- La6FeSn2 [Fm-3m]: r2SCAN meta-GGA CIELAB lightness 76, CIELAB a* -3, CIE b* -3, CIELAB chroma 4
- Ag₂LaSr₂ [P4/mbm]: r2SCAN meta-GGA CIELAB lightness 81, CIELAB a* -3, CIE b* 5, CIELAB chroma 6
- NbRe [Pm3̄m]: r2SCAN meta-GGA CIELAB lightness 80, CIELAB a* 3, CIE b* 4, CIELAB chroma 5
- Ba₆FO₅ [C2/m]: r2SCAN meta-GGA CIELAB lightness 20, CIELAB a* -4, CIE b* -17, CIELAB chroma 17
- BBa₂Pd₆Sb [R3̄m]: r2SCAN meta-GGA CIELAB lightness 75, CIELAB a* 2, CIE b* 9, CIELAB chroma 9
- Cu₂Hf₃ [I4/mmm]: r2SCAN meta-GGA CIELAB lightness 79, CIELAB a* 1, CIE b* 2, CIELAB chroma 3
- BaMgAu2Ga [I-4m2]: r2SCAN meta-GGA CIELAB lightness 84, CIELAB a* 0.00, CIE b* 13, CIELAB chroma 13
- AgAl₂Y [Cmcm]: r2SCAN meta-GGA CIELAB lightness 80, CIELAB a* 0.00, CIE b* 3, CIELAB chroma 3
- Ca₂Ge₂Pd [C2/m]: r2SCAN meta-GGA CIELAB lightness 70, CIELAB a* -2, CIE b* -4, CIELAB chroma 4
- tantalum iridium tetratelluride [Cm]: r2SCAN+rVV10 CIELAB lightness 69, CIELAB a* 3, CIE b* -1, CIELAB chroma 3
- YMg3Pd4 [P4/mmm]: r2SCAN meta-GGA CIELAB lightness 80, CIELAB a* 6, CIE b* 6, CIELAB chroma 9
- N₄TaY₃ [Cmmm]: r2SCAN meta-GGA CIELAB lightness 65, CIELAB a* 36, CIE b* 40, CIELAB chroma 54